According to r²SCAN+rVV10, the reaction OctSH → C8H17S* + H* (by C-H scission; OctSH = 1-octanethiol) on clean Ru(0001) (surface cell area 1.57 nm²) has a Bader charge of the reacting Ru atom at the transition state of 0.06 e, a Bader charge of the reacting C atom at the transition state of -0.22 e and a Bader charge of the reacting H atom at the transition state of 0.00 e.

At the ωB97M-V/C-PCM//B3LYP-D4 level, the aqueous-phase peroxyacetic acid oxidation of the Ge-H bond in a Ge(GeH<sub>3</sub>)<sub>2</sub>(SiH<sub>3</sub>)-H cluster representing SiGe (one-step oxidation pathway at c<sub>etchant</sub> = 1 M, model with 3 additional explicit H₂O) (remark: this method missed its lab check; the change with temperature is unreliable; B3LYP-D4 and ωB97M-V disagree, so the saddle may be misplaced; probably too high, as this functional overestimates saddles with a long O-O bond; ωB97M-V's barriers for Ge and SiGe are far above those from measured etch rates) shows a log10 of the pseudo-first-order Eyring rate constant per bond in s⁻¹ at 80 °C and 1 mol/L etchant of -9.3.

At the rev-vdW-DF2//r²SCAN+rVV10 level, the etch step (*Si)GeH(OH)2 + HF(g) + H2O(g) → *SiH + GeHF(OH)2(g) + H2O(g) (HF breaking the last Ge-Si back bond, with H2O as the proton's relay) on H-terminated Si(111) (one H per surface Si atom) (cell area 1.15 nm²) (remark: r2SCAN+rVV10 missed its lab check on barriers) shows an E<sub>act</sub> (adsorbed reactants → TS) of 2.01 eV, an energy of the transition state with respect to the infinitely separated reactants of 0.90 eV, a backward activation energy E<sub>a</sub>,b (adsorbed products as reference) of 1.71 eV and an overall energy barrier (largest increase from any state to a subsequent one, including desorption) of 2.01 eV.

At the optB88-vdW//r²SCAN+rVV10 level, the reaction O-H* + MoCp2H2 → O-MoH2(C5H5)* + CpH (MoCp2H2 = bis(cyclopentadienyl)dihydridomolybdenum) on a-SiO<sub>2</sub> (4.1 OH/nm²) (surface cell area 1.45 nm²) (remark: r2SCAN+rVV10 missed its lab check on barriers; one patch of a glass that a learned potential made; the adsorbed and transition states count from slightly different forms of the surface; the reference surface relaxed to a lower form; the slab has a lower form) shows a surface reaction barrier starting from the adsorbed state of 1.08 eV.

At the rev-vdW-DF2 level, a 4-layer stack of H-MoTe2 in AbA BcB CbC BaB stacking (stacking listed bottom to top, anions in uppercase) (remark: not checked against measurements) shows an interlayer spacing between layers 1 and 2 from the bottom (nearest atomic planes) of 3.441 Å, an interlayer spacing between layers 2 and 3 from the bottom (nearest atomic planes) of 3.406 Å and an interlayer spacing between layers 3 and 4 from the bottom (nearest atomic planes) of 3.444 Å.

According to r²SCAN+rVV10, a single Mo adatom on W(110) with 0.25 ML Mg substituted into the top layer (remark: the added element's arrangement is assumed) has a shortest distance to an W atom at the most stable adsorption site of 2.48 Å, an adatom height at the lowest-energy site, relative to the outermost atom of the clean surface of 1.13 Å, a Bader charge at the most stable site of -0.41 e and an abs(m<sub>s</sub>) of the adatom from Hirshfeld partitioning, lowest-energy adsorption site of 0.00 Bohr magnetons.

At the r²SCAN ΔSCF level, an O atom (of a hydroxyl; neighbours Ga at 1.85 Å (which has 4 O), In at 2.18 Å (5 O); H at 0.992 Å; 0.99 Å from the defect) at interstitial H (charge -1; as a hydroxyl; nearest metals Ga at 2.5 Å, In at 2.6 Å, Zn at 2.8 Å, In at 3.0 Å and In at 3.1 Å) in low-density non-crystalline InGaZnO<sub>4</sub> (mass density 5.24 g/cm³) (remark: a learned potential made the glass; metals trap two of the electrons, and in HSE06 such forms are almost never as stable as charge +1; without the cell's charged background, about 0.2 eV higher per unit of positive charge) shows an O 1s core-level binding energy shift relative to the O average in the defect-free film of 0.84 eV.

At the optB88-vdW//r²SCAN+rVV10 level, tricarbonyl(trimethylenemethane)ruthenium adsorbed on β-Si<sub>3</sub>N<sub>4</sub>(0001) surface terminated with 6.0 OH nm⁻² and 6.0 NH nm⁻² (surface cell area 1.50 nm²) (remark: not checked against measurements; the slab has a lower form) shows an energy change on adsorption of the intact molecule (negative if bound) of -0.70 eV.

At the r2SCAN level, interstitial H near the Si<sub>4</sub>O<sub>5</sub>N<sub>2</sub>/Si(001) interface (site in a-Si<sub>4</sub>O<sub>5</sub>N<sub>2</sub> at 1.9 Å from interface no. 2, bound to 1 N in the +1 state and to 1 Si in the -1 state) (remark: one site in one model; one charge is only metastable; its depth differs with its charge; the same calculation in HSE06 missed its lab check) shows a (+1/-1) charge transition level above the Si VBM of 0.80 eV.

At the PBEsol level, Al [Fm-3m] (under a constant hydrostatic pressure of 8 GPa, in shear on (111) along [11-2], other stresses relaxed, stress and strain counted from the hydrostatic state) (remark: past the first instability in r2SCAN) shows a shear stress (true) at 17.5% applied shear strain of 4.53 GPa, a shear stress (true) at 18.8% applied shear strain of 4.59 GPa, a shear stress (true) at 21% applied shear strain of 4.49 GPa and a shear stress (true) at 24.5% applied shear strain of 3.96 GPa.

According to HSE06 on r²SCAN geometries, an O atom (bonded to 1 In and 3 Zn; 3.77 Å from the defect) at interstitial H (charge +1; as a hydroxyl; nearest metals Zn at 2.5 Å, In at 2.6 Å, Ga at 2.7 Å, In at 2.8 Å and Zn at 2.9 Å) in amorphous In-Ga-Zn oxide (In:Ga:Zn = 1:1:4) (remark: such values missed their lab check; a learned potential made the glass) has a ¹⁷O C_Q of 4.06 MHz.

According to r²SCAN+rVV10//rev-vdW-DF2, SiIOCH(CH<sub>2</sub>N(CH<sub>3</sub>)<sub>2</sub>)(CH<sub>3</sub>)* → dmap* + SiI* on Ni-terminated δ-Ni<sub>2</sub>Si(100) (b < a < c) (dmap: 1-dimethylamino-2-propoxide) (remark: the same calculation in rev-vdW-DF2 missed its lab check; further bonds break past the saddle) has an intrinsic activation energy of the surface step, from the adsorbed reactant of 0.99 eV.